DFT results

non-crystalline GeS2, reaction Ge-S + H2 → Ge-H + H-S of one molecule with one Ge-S bond, in the transition-state structure for one 2.25 Å bond of the attacked GeS4 unit, selected for a low-energy TS, the leaving S bridging 2 Ge at an angle of 104° by r2SCAN+rVV10 (remark: a learned potential made the glass; other bonds change too; the highest of 2 saddles; a higher saddle may lie on the way) → distance from the attacked Ge to the leaving S 3.68 Å, distance from the attacked Ge to the molecule's attacking H 2.07 Å, distance from the molecule's attacking H to the transferred H 0.79 Å, distance from the leaving S to the transferred H 2.20 Å